According to PBEsol+D3, BaSe2O5 [C2/c] has a calculated bandgap of 3.1 eV.
At the r2SCAN level, MnFe₂CoNi₆ [P2₁/m] shows a density of 8.630 g cm⁻³, a mean nearest-neighbor separation of 2.462 Å, a cell length a of 7.899 Å, a unit-cell parameter b of 3.559 Å, a c of 7.908 Å and a conventional-cell β of 90.24 degrees.
According to HSE06, RbCl₂F(110) surface [P4/mmm] (11.2 Å film) has an electron affinity (EA) of 3.0 eV.
According to r2SCAN, CaFe₂SiP [I4mm] has a DOS within ~0.4 eV of EF of 0.705 states/eV per atom.
At the HSE06 level, the point defect Sn_{Pb} in Ti₆Pb₂O [P3̄m1] (1 in 6) shows a DOS within ~0.4 eV of EF of 0.605 states/eV per atom.
At the HISS level, AlW₄ [I4/m] shows a calculated bandgap of 0.0 eV.
According to optB86b-vdW, the point defect V_{Zn}⁰ (site 1 of 2) in Cd₂HgZn₂Te₅ [Cm] (30-atom cell, from the pure elements) (remark: doubtful: it includes the strain energy of another functional's geometry) has a formation energy of 1.9 eV.
At the HSE06 level, a neutral Ga-on-Al antisite in Mg3GaAlN4 [Cc] (36-atom cell, from the pure elements) (remark: doubtful: it includes the strain energy of another functional's geometry) shows a formation energy of 2.0 eV.
According to PBEsol+DMFT, the point defect Ge_{Pd}⁰ in Zr₂PdGe₂ [P4/mbm] (30-atom cell) has a largest persistent d-electron local moment in the paramagnet of 0.031 Bohr magnetons and a largest instantaneous d-electron local moment of 0.778 Bohr magnetons.
According to r2SCAN+rVV10, Zr₂Co₃Al(101̄0) surface [P6₃/mmc] (4.4 Å film) has a work function φ of 3.6 eV.
According to PBEsol, the point defect Ni_{Pt} in Zr₄PtAg [P4/mmm] (1 in 4) has an energy of substitution of 1.3 eV.
According to evGW0@r2SCAN, the (100) surface of KNa2P [Pmmn] (4.9 Å film) has a calculated bandgap of 1.6 eV.
According to r2SCAN+rVV10, a neutral Cu-on-Ni antisite in ScNi4Cu [F-43m] (24-atom cell) has a DOS within ~0.4 eV of EF of 0.871 states/eV per atom.
At the r2SCAN+D3(BJ) level, the point defect Se_{W}⁰ (next to 6 S) in W₃VS₆Se₂ [Imm2] (24-atom cell) shows a DOS within ~0.4 eV of EF of 0.242 states/eV per atom.
According to PBEsol, the point defect Sᵢ⁰ in Li₂CoGeS₄ [Pc] (32-atom cell) has a calculated energy gap between occupied and unoccupied states of 0.111 eV and a calculated maximum gap around the Fermi energy of 0.206 eV.
At the PBEsol level, a film, in (110) orientation, of VWFe₂ (about 8 Å thick, with Ni for the outermost Fe) shows a DOS within ~0.2 eV of EF of 0.824 states/eV per atom.
At the r2SCAN level, Au substituting for Pd in Y3PdAg2 [P4/mmm] (1 in 4) shows an energy of substitution of -0.1 eV.
According to MACE-MPA-0 (machine-learned potential), the point defect V_{Zn}⁰ in Mg₃CdZn₂O₆ [C222] (48-atom cell, from the pure elements) has a formation energy of 4.0 eV.
At the PBEsol+DMFT level, ScMnFe2C [P4/mmm] shows a largest persistent d-electron local moment in the paramagnet of 1.359 Bohr magnetons and a largest instantaneous d-electron local moment of 2.249 Bohr magnetons.
According to HISS, Ti₆AuAs₂(101̄0) surface [P6̄2m] (18.2 Å film) has a work function φ of 4.2 eV.
At the r2SCAN level, the point defect Cd_{Au} in Na₃AuO₂ [P4₂/mnm] (1 in 8) shows a calculated maximum gap around the Fermi energy of 1.115 eV and a calculated energy gap between occupied and unoccupied states of 0.597 eV.
According to r2SCAN, PtCoO₂ delafossite (remark: doubtful) has a DOS within ~0.4 eV of EF of 0.198 states/eV per atom.
At the HSE06 level, the point defect Au_{Al} in Al [I4/mmm] (1 in 36) (remark: doubtful: it includes the strain energy of another functional's geometry) shows an energy of substitution of -0.5 eV.
At the LDA level, Cs2InCrI3Cl3 [Fmm2] (remark: doubtful: it includes the strain energy of another functional's geometry) shows an E_f of -1.4 eV atom⁻¹.